Simulation summary

compound	space group	case	theory	result
GeO₆Si₂	C2	temperature: 300	r2SCAN	lattice thermal conductivity in its best direction at 300 K by the Boltzmann equation in r2SCAN 10.11 W/(m K); lattice thermal conductivity in its worst direction at 300 K by the Boltzmann equation in r2SCAN 5.00 W/(m K); ratio of the best direction's lattice thermal conductivity to the worst's at 300 K by the Boltzmann equation in r2SCAN 2.02; mean lattice thermal conductivity with one isotope of each element at 300 K by the Boltzmann equation in r2SCAN 6.95 W/(m K); mean width of the phonons, as a share of their frequency, in r2SCAN at 300 K 1.7 %; share of the lattice thermal conductivity that is tunnelling between modes at 300 K by the Boltzmann equation in r2SCAN 4 %
LiMgO₄V	Cmcm	temperature: 300	r2SCAN	lattice thermal conductivity in its best direction at 300 K by the Boltzmann equation in r2SCAN 8.99 W/(m K); mean lattice thermal conductivity with one isotope of each element at 300 K by the Boltzmann equation in r2SCAN 8.43 W/(m K); share of the heat-carrying phonons' scattering that is by four-phonon collisions at 300 K by the Boltzmann equation in r2SCAN 7 %; free path beyond which half of the heat is carried at 300 K by the Boltzmann equation in r2SCAN 22.6 nm
Ag₃CsNa₂P₂	R3̄m	temperature: 300	r2SCAN	lattice thermal conductivity in its best direction at 300 K by the Boltzmann equation in r2SCAN 0.69 W/(m K); lattice thermal conductivity in its worst direction at 300 K by the Boltzmann equation in r2SCAN 0.58 W/(m K); ratio of the best direction's lattice thermal conductivity to the worst's at 300 K by the Boltzmann equation in r2SCAN 1.18; mean lattice thermal conductivity with one isotope of each element at 300 K by the Boltzmann equation in r2SCAN 0.62 W/(m K); mean width of the phonons, as a share of their frequency, at 300 K by the Boltzmann equation in r2SCAN 6.0 %; free path beyond which half of the heat is carried at 300 K by the Boltzmann equation in r2SCAN 4.8 nm
NaNbSTe	R3m	temperature: 300	r2SCAN	lattice thermal conductivity in its best direction at 300 K by the Boltzmann equation in r2SCAN 9.90 W/(m K); lattice thermal conductivity in r2SCAN at 300 K in the worst direction 2.51 W/(m K); ratio of the lattice thermal conductivity in r2SCAN at 300 K in the best direction to that in the worst 4.0; mean lattice thermal conductivity with one isotope of each element at 300 K by the Boltzmann equation in r2SCAN 7.67 W/(m K); mean width of the phonons, as a share of their frequency, in r2SCAN at 300 K 1.1 %; share of the lattice thermal conductivity that is tunnelling between modes at 300 K by the Boltzmann equation in r2SCAN 1 %
LiS₂Ta	R3m	temperature: 300	r2SCAN	lattice thermal conductivity in its best direction at 300 K by the Boltzmann equation in r2SCAN 14.24 W/(m K); lattice thermal conductivity in r2SCAN at 300 K in the worst direction 2.10 W/(m K); ratio of the lattice thermal conductivity in r2SCAN at 300 K in the best direction to that in the worst 6.8; mean lattice thermal conductivity with one isotope of each element at 300 K by the Boltzmann equation in r2SCAN 10.25 W/(m K); mean width of the phonons, as a share of their frequency, in r2SCAN at 300 K 1.8 %; share of the lattice thermal conductivity that is tunnelling between modes at 300 K by the Boltzmann equation in r2SCAN 1 %
KS₄ScZn₂	P3̄m1	temperature: 300	r2SCAN	lattice thermal conductivity in its best direction at 300 K by the Boltzmann equation in r2SCAN 8.08 W/(m K); lattice thermal conductivity in r2SCAN at 300 K in the worst direction 3.12 W/(m K); ratio of the lattice thermal conductivity in r2SCAN at 300 K in the best direction to that in the worst 2.6; mean lattice thermal conductivity with one isotope of each element at 300 K by the Boltzmann equation in r2SCAN 6.60 W/(m K); mean width of the phonons, as a share of their frequency, in r2SCAN at 300 K 1.5 %; share of the lattice thermal conductivity that is tunnelling between modes at 300 K by the Boltzmann equation in r2SCAN 4 %
SrCo2PtO6	C2/m	temperature: 300	r2SCAN	lattice thermal conductivity in its best direction at 300 K by the Boltzmann equation in r2SCAN 26.97 W/(m K); lattice thermal conductivity in r2SCAN at 300 K in the worst direction 5.43 W/(m K); ratio of the lattice thermal conductivity in r2SCAN at 300 K in the best direction to that in the worst 5.0; mean lattice thermal conductivity with one isotope of each element at 300 K by the Boltzmann equation in r2SCAN 18.21 W/(m K); mean width of the phonons, as a share of their frequency, in r2SCAN at 300 K 0.6 %; share of the lattice thermal conductivity that is tunnelling between modes at 300 K by the Boltzmann equation in r2SCAN 1 %
rhodium sesquisulfide	R3̄c	temperature: 300	r2SCAN	lattice thermal conductivity in its best direction at 300 K by the Boltzmann equation in r2SCAN 27.81 W/(m K); lattice thermal conductivity in its worst direction at 300 K by the Boltzmann equation in r2SCAN 24.77 W/(m K); ratio of the best direction's lattice thermal conductivity to the worst's at 300 K by the Boltzmann equation in r2SCAN 1.12; mean lattice thermal conductivity with one isotope of each element at 300 K by the Boltzmann equation in r2SCAN 25.97 W/(m K); mean width of the phonons, as a share of their frequency, at 300 K by the Boltzmann equation in r2SCAN 0.4 %; share of the lattice thermal conductivity that is tunnelling between modes at 300 K by the Boltzmann equation in r2SCAN 0.0 %
calcium bismuthide	P3̄m1	temperature: 300	r2SCAN	lattice thermal conductivity in its best direction at 300 K by the Boltzmann equation in r2SCAN 2.09 W/(m K); lattice thermal conductivity in its worst direction at 300 K by the Boltzmann equation in r2SCAN 1.73 W/(m K); ratio of the best direction's lattice thermal conductivity to the worst's at 300 K by the Boltzmann equation in r2SCAN 1.21; mean lattice thermal conductivity with one isotope of each element at 300 K by the Boltzmann equation in r2SCAN 1.86 W/(m K); mean width of the phonons, as a share of their frequency, at 300 K by the Boltzmann equation in r2SCAN 3.4 %; free path beyond which half of the heat is carried at 300 K by the Boltzmann equation in r2SCAN 32.7 nm
CaCl2-type calcium bromide	Pnnm	temperature: 300	r2SCAN+rVV10	lattice thermal conductivity in its best direction at 300 K by the Boltzmann equation in r2SCAN 1.73 W/(m K); lattice thermal conductivity in its worst direction at 300 K by the Boltzmann equation in r2SCAN 1.38 W/(m K); ratio of the best direction's lattice thermal conductivity to the worst's at 300 K by the Boltzmann equation in r2SCAN 1.25; mean lattice thermal conductivity with one isotope of each element at 300 K by the Boltzmann equation in r2SCAN 1.58 W/(m K); mean width of the phonons, as a share of their frequency, in r2SCAN with dispersion forces at 300 K 3.2 %; share of the lattice thermal conductivity that is tunnelling between modes in r2SCAN with dispersion forces at 300 K 7 %
GeO₄Ti	Cmmm	temperature: 300	r2SCAN	lattice thermal conductivity in its best direction at 300 K by the Boltzmann equation in r2SCAN 28.53 W/(m K); lattice thermal conductivity in r2SCAN at 300 K in the worst direction 13.12 W/(m K); ratio of the lattice thermal conductivity in r2SCAN at 300 K in the best direction to that in the worst 2.2; mean lattice thermal conductivity with one isotope of each element at 300 K by the Boltzmann equation in r2SCAN 19.85 W/(m K); mean width of the phonons, as a share of their frequency, at 300 K by the Boltzmann equation in r2SCAN 2.3 %; free path beyond which half of the heat is carried at 300 K by the Boltzmann equation in r2SCAN 25.5 nm
delafossite CuO₂Y	R3̄m	temperature: 300, grain: 20	r2SCAN	lattice thermal conductivity in its best direction at 300 K by the Boltzmann equation in r2SCAN 23.22 W/(m K); mean lattice thermal conductivity with one isotope of each element at 300 K by the Boltzmann equation in r2SCAN 20.12 W/(m K); share of the heat-carrying phonons' scattering that is by four-phonon collisions at 300 K by the Boltzmann equation in r2SCAN 17 %; free path beyond which half of the heat is carried at 300 K by the Boltzmann equation in r2SCAN 130.4 nm
Y2Pt2O7	Fd-3m	-	r2SCAN	lattice thermal conductivity in its best direction at 300 K by the Boltzmann equation in r2SCAN 21.01 W/(m K); free path beyond which half of the heat is carried at 300 K by the Boltzmann equation in r2SCAN 195.5 nm; mean lattice thermal conductivity with one isotope of each element at 300 K by the Boltzmann equation in r2SCAN 21.05 W/(m K); share of the heat-carrying phonons' scattering that is by four-phonon collisions at 300 K by the Boltzmann equation in r2SCAN 3 %
NaO₆SbTe	P312	temperature: 300	r2SCAN	lattice thermal conductivity in its best direction at 300 K by the Boltzmann equation in r2SCAN 17.48 W/(m K); lattice thermal conductivity in r2SCAN at 300 K in the worst direction 2.00 W/(m K); ratio of the lattice thermal conductivity in r2SCAN at 300 K in the best direction to that in the worst 8.7; mean lattice thermal conductivity with one isotope of each element at 300 K by the Boltzmann equation in r2SCAN 12.50 W/(m K); mean width of the phonons, as a share of their frequency, in r2SCAN at 300 K 1.4 %; share of the lattice thermal conductivity that is tunnelling between modes at 300 K by the Boltzmann equation in r2SCAN 1 %
delafossite CuO₂Rh	-	temperature: 300	r2SCAN	lattice thermal conductivity in its best direction at 300 K by the Boltzmann equation in r2SCAN 79.42 W/(m K); mean lattice thermal conductivity with one isotope of each element at 300 K by the Boltzmann equation in r2SCAN 81.08 W/(m K); share of the heat-carrying phonons' scattering that is by four-phonon collisions at 300 K by the Boltzmann equation in r2SCAN 20 %; free path beyond which half of the heat is carried at 300 K by the Boltzmann equation in r2SCAN 106.7 nm
GeNa₂O₆Te	P3̄1c	temperature: 300	r2SCAN	lattice thermal conductivity in its best direction at 300 K by the Boltzmann equation in r2SCAN 10.39 W/(m K); lattice thermal conductivity in r2SCAN at 300 K in the worst direction 3.20 W/(m K); ratio of the lattice thermal conductivity in r2SCAN at 300 K in the best direction to that in the worst 3.2; mean lattice thermal conductivity with one isotope of each element at 300 K by the Boltzmann equation in r2SCAN 8.09 W/(m K); mean width of the phonons, as a share of their frequency, in r2SCAN at 300 K 1.4 %; share of the lattice thermal conductivity that is tunnelling between modes at 300 K by the Boltzmann equation in r2SCAN 4 %
sodium tetrafluoroaurate	I4/mcm	temperature: 300	r2SCAN	lattice thermal conductivity in its best direction at 300 K by the Boltzmann equation in r2SCAN 1.64 W/(m K); lattice thermal conductivity in its worst direction at 300 K by the Boltzmann equation in r2SCAN 1.49 W/(m K); ratio of the best direction's lattice thermal conductivity to the worst's at 300 K by the Boltzmann equation in r2SCAN 1.11; mean lattice thermal conductivity with one isotope of each element at 300 K by the Boltzmann equation in r2SCAN 1.54 W/(m K); mean width of the phonons, as a share of their frequency, at 300 K by the Boltzmann equation in r2SCAN 5.1 %; share of the lattice thermal conductivity that is tunnelling between modes at 300 K by the Boltzmann equation in r2SCAN 16 %
InK₂P₂Rb	Ibam	temperature: 300	r2SCAN+rVV10	lattice thermal conductivity in its best direction at 300 K by the Boltzmann equation in r2SCAN 0.86 W/(m K); lattice thermal conductivity in its worst direction at 300 K by the Boltzmann equation in r2SCAN 0.76 W/(m K); ratio of the best direction's lattice thermal conductivity to the worst's at 300 K by the Boltzmann equation in r2SCAN 1.13; mean lattice thermal conductivity with one isotope of each element at 300 K by the Boltzmann equation in r2SCAN 0.80 W/(m K); mean width of the phonons, as a share of their frequency, in r2SCAN with dispersion forces at 300 K 4.8 %; share of the lattice thermal conductivity that is tunnelling between modes in r2SCAN with dispersion forces at 300 K 19 %
LiPS₂Tm₂	R3m	temperature: 300	r2SCAN	lattice thermal conductivity in its best direction at 300 K by the Boltzmann equation in r2SCAN 7.46 W/(m K); mean lattice thermal conductivity with one isotope of each element at 300 K by the Boltzmann equation in r2SCAN 5.61 W/(m K); share of the heat-carrying phonons' scattering that is by four-phonon collisions at 300 K by the Boltzmann equation in r2SCAN 10 %; free path beyond which half of the heat is carried at 300 K by the Boltzmann equation in r2SCAN 34.8 nm
barium thioaluminate	I422	temperature: 300	r2SCAN	lattice thermal conductivity in its best direction at 300 K by the Boltzmann equation in r2SCAN 9.67 W/(m K); mean lattice thermal conductivity with one isotope of each element at 300 K by the Boltzmann equation in r2SCAN 4.68 W/(m K); share of the heat-carrying phonons' scattering that is by four-phonon collisions at 300 K by the Boltzmann equation in r2SCAN 9 %; free path beyond which half of the heat is carried at 300 K by the Boltzmann equation in r2SCAN 13.0 nm
NbNd₃O₇	C222₁	temperature: 300	r2SCAN	lattice thermal conductivity in its best direction at 300 K by the Boltzmann equation in r2SCAN 3.94 W/(m K); mean lattice thermal conductivity with one isotope of each element at 300 K by the Boltzmann equation in r2SCAN 2.78 W/(m K); share of the heat-carrying phonons' scattering that is by four-phonon collisions at 300 K by the Boltzmann equation in r2SCAN 14 %; free path beyond which half of the heat is carried at 300 K by the Boltzmann equation in r2SCAN 21.7 nm
HfO₃Yb	Pnma	temperature: 300	r2SCAN	lattice thermal conductivity in its best direction at 300 K by the Boltzmann equation in r2SCAN 5.59 W/(m K); mean lattice thermal conductivity with one isotope of each element at 300 K by the Boltzmann equation in r2SCAN 5.34 W/(m K); share of the heat-carrying phonons' scattering that is by four-phonon collisions at 300 K by the Boltzmann equation in r2SCAN 11 %; free path beyond which half of the heat is carried at 300 K by the Boltzmann equation in r2SCAN 52.0 nm
layered hexagonal MgMoN₂	-	-	r2SCAN	lattice thermal conductivity in its best direction at 300 K by the Boltzmann equation in r2SCAN 67.02 W/(m K); free path beyond which half of the heat is carried at 300 K by the Boltzmann equation in r2SCAN 83.6 nm; mean lattice thermal conductivity with one isotope of each element at 300 K by the Boltzmann equation in r2SCAN 66.84 W/(m K); share of the heat-carrying phonons' scattering that is by four-phonon collisions at 300 K by the Boltzmann equation in r2SCAN 2 %
CdFr₄P₂	R3̄m	temperature: 300	r2SCAN+rVV10	lattice thermal conductivity in its best direction at 300 K by the Boltzmann equation in r2SCAN 0.58 W/(m K); lattice thermal conductivity in its worst direction at 300 K by the Boltzmann equation in r2SCAN 0.46 W/(m K); ratio of the best direction's lattice thermal conductivity to the worst's at 300 K by the Boltzmann equation in r2SCAN 1.26; mean lattice thermal conductivity with one isotope of each element at 300 K by the Boltzmann equation in r2SCAN 0.54 W/(m K); mean width of the phonons, as a share of their frequency, at 300 K by the Boltzmann equation in r2SCAN 4.9 %; share of the lattice thermal conductivity that is tunnelling between modes at 300 K by the Boltzmann equation in r2SCAN 12 %
double perovskite La₂NaO₆Ta	-	temperature: 300	r2SCAN	lattice thermal conductivity in its best direction at 300 K by the Boltzmann equation in r2SCAN 2.32 W/(m K); mean lattice thermal conductivity with one isotope of each element at 300 K by the Boltzmann equation in r2SCAN 2.18 W/(m K); share of the heat-carrying phonons' scattering that is by four-phonon collisions at 300 K by the Boltzmann equation in r2SCAN 9 %; free path beyond which half of the heat is carried at 300 K by the Boltzmann equation in r2SCAN 27.8 nm; lattice thermal conductivity along a at 300 K by the Boltzmann equation in r2SCAN 2.32 W/(m K); lattice thermal conductivity along b at 300 K by the Boltzmann equation in r2SCAN 2.23 W/(m K)
tricalcium uranate	P2₁/c	temperature: 300	r2SCAN	lattice thermal conductivity in its best direction at 300 K by the Boltzmann equation in r2SCAN 1.76 W/(m K); mean lattice thermal conductivity with one isotope of each element at 300 K by the Boltzmann equation in r2SCAN 1.61 W/(m K); share of the heat-carrying phonons' scattering that is by four-phonon collisions at 300 K by the Boltzmann equation in r2SCAN 28 %; free path beyond which half of the heat is carried at 300 K by the Boltzmann equation in r2SCAN 1.8 nm
layered LiRhO2	R-3m	temperature: 300	r2SCAN	lattice thermal conductivity in its best direction at 300 K by the Boltzmann equation in r2SCAN 8.05 W/(m K); mean lattice thermal conductivity with one isotope of each element at 300 K by the Boltzmann equation in r2SCAN 6.31 W/(m K); share of the heat-carrying phonons' scattering that is by four-phonon collisions at 300 K by the Boltzmann equation in r2SCAN 33 %; free path beyond which half of the heat is carried at 300 K by the Boltzmann equation in r2SCAN 7.6 nm
Nd₃O₇Ta	C222₁	temperature: 300	r2SCAN	lattice thermal conductivity in its best direction at 300 K by the Boltzmann equation in r2SCAN 4.21 W/(m K); mean lattice thermal conductivity with one isotope of each element at 300 K by the Boltzmann equation in r2SCAN 2.99 W/(m K); share of the heat-carrying phonons' scattering that is by four-phonon collisions at 300 K by the Boltzmann equation in r2SCAN 16 %; free path beyond which half of the heat is carried at 300 K by the Boltzmann equation in r2SCAN 35.8 nm; lattice thermal conductivity along a at 300 K by the Boltzmann equation in r2SCAN 2.64 W/(m K); lattice thermal conductivity along b at 300 K by the Boltzmann equation in r2SCAN 2.08 W/(m K)
LuTaN2	R3m	temperature: 300	r2SCAN	lattice thermal conductivity in its best direction at 300 K by the Boltzmann equation in r2SCAN 97.46 W/(m K); lattice thermal conductivity in its worst direction at 300 K by the Boltzmann equation in r2SCAN 44.06 W/(m K); ratio of the best direction's lattice thermal conductivity to the worst's at 300 K by the Boltzmann equation in r2SCAN 2.21; mean lattice thermal conductivity with one isotope of each element at 300 K by the Boltzmann equation in r2SCAN 79.76 W/(m K); mean width of the phonons, as a share of their frequency, at 300 K by the Boltzmann equation in r2SCAN 0.3 %; free path beyond which half of the heat is carried at 300 K by the Boltzmann equation in r2SCAN 142.0 nm
spinel Y2CdS4	Fd-3m	temperature: 300	r2SCAN	lattice thermal conductivity in its best direction at 300 K by the Boltzmann equation in r2SCAN 6.03 W/(m K); mean lattice thermal conductivity with one isotope of each element at 300 K by the Boltzmann equation in r2SCAN 6.05 W/(m K); share of the heat-carrying phonons' scattering that is by four-phonon collisions at 300 K by the Boltzmann equation in r2SCAN 8 %; free path beyond which half of the heat is carried at 300 K by the Boltzmann equation in r2SCAN 163.4 nm; lattice thermal conductivity along a at 300 K by the Boltzmann equation in r2SCAN 6.03 W/(m K); lattice thermal conductivity along b at 300 K by the Boltzmann equation in r2SCAN 6.03 W/(m K)
AgGaO2	Pna21	temperature: 300	r2SCAN	lattice thermal conductivity in its best direction at 300 K by the Boltzmann equation in r2SCAN 1.06 W/(m K); lattice thermal conductivity in its worst direction at 300 K by the Boltzmann equation in r2SCAN 0.74 W/(m K); ratio of the best direction's lattice thermal conductivity to the worst's at 300 K by the Boltzmann equation in r2SCAN 1.43; mean lattice thermal conductivity with one isotope of each element at 300 K by the Boltzmann equation in r2SCAN 0.90 W/(m K); mean width of the phonons, as a share of their frequency, in r2SCAN at 300 K 6.5 %; share of the lattice thermal conductivity that is tunnelling between modes in r2SCAN at 300 K 37 %
MgGaO(BO3)	Pnma	temperature: 300	r2SCAN	lattice thermal conductivity in its best direction at 300 K by the Boltzmann equation in r2SCAN 10.73 W/(m K); mean lattice thermal conductivity with one isotope of each element at 300 K by the Boltzmann equation in r2SCAN 8.20 W/(m K); share of the heat-carrying phonons' scattering that is by four-phonon collisions at 300 K by the Boltzmann equation in r2SCAN 5 %; free path beyond which half of the heat is carried at 300 K by the Boltzmann equation in r2SCAN 35.1 nm